When a two-dimensional (2D) nanosheet of Ta3Mo3S5NSe6 (two dopants in close proximity) is calculated with SevenNet-l3i5 (machine-learned potential) (remark: doubtful: the cells may differ in a second way, such as a distortion that only some of them made, so their differences needn't come from the stated change), the binding energy Eb of the defect pair (negative for attraction) is -0.661 eV. We ran PET-OMat-S (machine-learned potential) on Cs2TaI6 (space group Fm-3m) and found that its minimum optical phonon frequency ω_min at the Γ point (imaginary modes negative) is 11.84 cm^-1. We ran MS-PBEl on Ag substituting for Zn (site 5 of 5) in CdZn5S2Se4 (space group P1) (1 in 10) (remark: doubtful: it includes the strain energy of another functional's geometry) and found that its substitution energy is 1.94 eV. When the (11-20) surface of YScCu2O4 (space group P-3m1) (8.4 Å film) is calculated with DFT (r2SCAN), the valence band maximum below the vacuum level is 3.97 eV. When CsScGeBr6 (space group P312) is calculated with DFT (PBEsol), the B0 is 14 GPa. We ran hybrid DFT (HSE06) on a (11-20) thin film of LaTaSi3 (about 9 Å thick, orientation given in the ordered crystal's axes, with tin in place of the outermost silicon) and found that its average DOS within approximately ±0.2 eV of the Fermi level is 0.417 states/eV per atom. When a (110) thin film of Au8Ag (thickness ≈ 12 Å, indexed as {100} in the underlying cubic cell, Pt substituted for the outermost Au) is calculated with hybrid DFT (HSE06), the computed Eg is 0.00 eV. We ran PBEsol+D3(BJ) on a (110)-oriented surface of Sr2SnS3 (space group C2/c) (10.8 Å thick film) (remark: doubtful: it includes the strain energy of another functional's geometry) and found that its surface energy γ is 0.90 J/m^2.